When tetragonal LaY₂AlN (P4/mmm) is calculated with DFT-r2SCAN, the Bader volume averaged over La sites is 23.9 Å^3, the Bader volume averaged over Y sites is 18.2 Å^3, the Bader volume averaged over Al sites is 41.1 Å^3 and the Bader volume averaged over N sites is 15.5 Å^3.
We ran r2SCAN+U on K2Co3(P2O7)2·2H2O (P21/c) and found that its Bader volume averaged over K sites is 20.1 Å^3, its Bader volume averaged over Co sites is 9.3 Å^3, its Bader volume averaged over H sites is 1.7 Å^3, its Bader volume averaged over P sites is 2.8 Å^3 and its Bader volume averaged over O sites is 15.5 Å^3.
When monoclinic CsTaV₂O₈ (P2₁/m) is calculated with DFT-r2SCAN, the Bader volume averaged over Cs sites is 36.6 Å^3, the Bader volume averaged over Ta sites is 9.0 Å^3, the Bader volume averaged over V sites is 7.8 Å^3 and the Bader volume averaged over O sites is 17.5 Å^3.
We ran r2SCAN+U on rhombohedral LaTiO₃ (R-3c) and found that its Bader volume averaged over La sites is 17.8 Å^3, its Bader volume averaged over Ti sites is 7.7 Å^3 and its Bader volume averaged over O sites is 12.3 Å^3.